Computed values

monoclinic PuTl<sub>2</sub>Rb<sub>3</sub>O<sub>6</sub> (space group C2/m, #12) | r2SCAN | site-resolved magnetic moment (Pu): 1.15 μ_B
monoclinic Cu<sub>3</sub>Pt<sub>4</sub> (space group C2/m, #12) | r2SCAN | ω<sub>p</sub>: 4.45 eV | Fermi velocity v<sub>F</sub> (rms): 4.21 ×10⁵ m/s | ρ<sub>0λ</sub> product: 12.3 ×10⁻¹⁶ Ω m² | plasma frequency along the direction where it is lowest: 3.80 eV | Drude plasma energy (maximum over directions): 5.00 eV | ρλ product along the best axis: 10.8 ×10⁻¹⁶ Ω m²